[HSE06 on r2SCAN geometries] amorphous InGaZnO₄, Zn atom (with a share of the trapped electrons; neighbours O at 1.96, 2.00 and 2.18 Å; nearest metal Zn at 2.55 Å; 4.4 Å from the defect) at an O vacancy holding one H (charge -1; as H on metal; the missing O was bonded to 1 In, 2 Ga and 1 Zn; nearest metals Ga at 1.8 Å, Ga at 2.1 Å, In at 2.3 Å, Zn at 2.4 Å and In at 3.7 Å) (remark: such values missed their lab check; a learned potential made the glass; metals trap two of the electrons, and in HSE06 such forms are almost never as stable as charge +1): zinc-67 quadrupolar coupling C_Q = -19.8 MHz, electric-field-gradient (EFG) asymmetry η = 0.67